Computed values

[PBEsol] CaPb (P4/mmm): volume = 29 Å³/atom
[r2SCAN] cubic Ti₆Rh₇Al₁₆ (Fm3̄m, No. 225): lattice constant a = 12.04 Å
[optPBE-vdW] Nb2Te3 (P21/m), (010) surface, 5.4 Å film (remark: doubtful: it includes the strain energy of another functional's geometry): surface energy = 0.6 J/m2
[r2SCAN] orthorhombic SrGa₂B₂O₇ (Cmcm, No. 63), neutral Ga self-interstitial, 48-atom cell, from the pure elements: defect formation energy = 4.9 eV
[optB88-vdW] hexagonal WSnS₂Se₂ (P6̄m2, No. 187), substitutional Pb on the Sn site, 1 in 4: density of states within about 0.4 eV of the Fermi level = 0.406 states/eV per atom
[r2SCAN] hexagonal LiPrGe (P6̄2m, No. 189): largest spin moment on one atom = 2.066 μB
[TPSSh] K2CoSnO4 (I-4), neutral K vacancy (site 2 of 2), 32-atom cell: theoretical widest gap near the Fermi level = 1.271 eV, theoretical gap between filled and empty levels = 0.000 eV, net spin moment of the cell = 13 μB, largest spin moment on one atom = 2.720 μB
[r2SCAN] rocksalt niobium monocarbide (Fm3̄m, No. 225): lattice constant a = 4.481 Å; vs lab value: a = 4.461 Å (γ, fcc (rock-salt))
[SG4] Nb3W9S16Cl2Te6 (Cm), far pair (remark: doubtful: it includes the strain energy of another functional's geometry): interaction energy of the pair (negative for attraction) = -0.868 eV
[PBEsol] Hf3TiRu2 (Amm2): energy of formation = -0.5 eV/atom
[LDA] cubic CaAuBi (F4̄3m, No. 216), substitutional Lu on the Ca site, 1 in 8: density of states within about 0.4 eV of the Fermi level = 0.245 states/eV per atom
[PBEsol] orthorhombic Y₂Au (Pnma, No. 62), (001) surface plane, 13.3 Å film: theoretical band gap = 0.0 eV
[PBEsol] tetragonal ordered LiBr₀.₅I₀.₅ (I4̄2d, No. 122), (110) surface plane, 10.7 Å film: electron affinity = 2.1 eV
[TASK] monoclinic SiSTe (P2₁/c, No. 14): hole mass (harmonic mean over directions) = 1.791 m_e
[r2SCAN] Zr₂TiTe₆, neutral Zr antisite on the Te site (next to 2 Ti and 1 Zr) in a sheet, 27-atom cell (remark: doubtful): work function = 4.8 eV
[PBEsol] tetragonal Ti₂VSi₂ (P4/mbm, No. 127), (100) surface plane, 12.9 Å film: work function = 4.1 eV
[DD-r2SCANH] monoclinic BaAg₂TiF₈ (P2/m, No. 10), substitutional Ga on the Ti site, 1 in 4: theoretical widest gap near the Fermi level = 4.312 eV, net spin moment of the cell = 1 μB, largest spin moment on one atom = 0.143 μB
[r2SCANh] monoclinic GaAl₇N₇As (Pm, No. 6): theoretical widest gap near the Fermi level = 0.746 eV, theoretical gap between filled and empty levels = 0.746 eV
[PBEsol+D3(BJ)] RbSnCl2I (P21/m), (110) surface, 9.2 Å film: electron affinity = 3.0 eV
[HSE06] NbW4CN4 (P3m1), P substituting for N (site 3 of 4), 25% P: density of states within about 0.4 eV of the Fermi level = 0.374 states/eV per atom
[r2SCAN] Ca6Sn2NS (Fm-3m), Al substituting for Sn, 1 in 8 (remark: doubtful): substitution energy = 2.0 eV
[PBEsol] monoclinic NbMo₃As₆ (Cm, No. 8), neutral Nb antisite on the Mo site (next to 6 As, 3 Mo and 2 Nb), 30-atom cell, from the pure elements: defect formation energy = -0.5 eV
[PBEsol] monoclinic ordered Ba₀.₇₅Ca₀.₂₅ZnSn (C2/m, No. 12): mean distance from Ba to its 12 nearest neighbours = 3.580 Å, mean distance from Ca to its 12 nearest neighbours = 3.467 Å
[WC] cubic LiZrRhSn (F4̄3m, No. 216), substitutional Ni on the Rh site, 1 in 8 (remark: doubtful: the smearing may have much effect on the result): net spin moment of the cell = 0.000 μB, largest spin moment on one atom = 0.000 μB
[MS0] monoclinic Pt₄Pd₃Al (C2/m, No. 12), substitutional Ga on the Al site, 1 in 4: density of states within about 0.4 eV of the Fermi level = 0.897 states/eV per atom
[r2SCAN] cubic TaW (Fd3̄m, No. 227), (110) surface plane, 4.5 Å film: density of states within about 0.2 eV of the Fermi level = 0.969 states/eV per atom
[PBEsol] Sc3MgO (Pm-3m): Poisson's ratio (Hill average) = 0.206, longitudinal speed of sound in a polycrystal = 7.363 km/s, transverse speed of sound in a polycrystal = 4.478 km/s, elastic Debye temperature = 567.0 K
[HSE06] triclinic ZnAl₂SeTe₃ (P1, No. 1): energy of formation = -0.7 eV/atom
[HSE06] monoclinic Al₂Ti₂GeO₉ (C2/m, No. 12), substitutional P on the O site (site 3 of 7), 1 in 18: theoretical gap between filled and empty levels = 0.000 eV
[r2SCAN+D3(BJ)-ATM] hexagonal cesium tetrafluoroaluminate, substitutional Ga on the Al site, 1 in 6: theoretical widest gap near the Fermi level = 7.761 eV, theoretical gap between filled and empty levels = 7.761 eV
[r2SCAN] rhombohedral ordered Sn₀.₂₅Ge₀.₇₅Se₀.₇₅Te₀.₂₅ (R3m, No. 160), (112̄0) surface plane, 10.1 Å film: electron affinity = 4.1 eV
[PBEsol] tetragonal SrMnSb₂ (P4/nmm, No. 129), (101) surface plane, 4.1 Å film (remark: not the ground state): work function = 4.0 eV